DFT results

r2SCAN meta-GGA run on VAl (Cmmm) finished: magnetic moment per atom = 0.00 Bohr magnetons per atom
r2SCAN meta-GGA run on YTa2Ru3 (P4/mmm) finished: magnetic moment per atom = 0.00 Bohr magnetons per atom
HSE06+D3 run on ErOI (P4/nmm) (remark: 4f moments left out) finished: magnetic moment per atom = 0.00 Bohr magnetons per atom
r2SCAN+U run on CoFeO5P (No. 62) finished: magnetic moment per atom = 0.00 Bohr magnetons per atom
vdW-DF3-opt2 run on magnesium gallium sulfide Mg2Ga2S5 (No. 164) finished: magnetic moment per atom = 0.00 Bohr magnetons per atom
B3LYP run on yttrium scandium nitride Y2ScN3 (No. 12) finished: magnetic moment per atom = 0.00 Bohr magnetons per atom
r2SCAN meta-GGA run on CsGeS5Ta (No. 2) finished: magnetic moment per atom = 0.00 Bohr magnetons per atom
revTPSS run on C14 Al2Zr finished: magnetic moment per atom = 0.00 Bohr magnetons per atom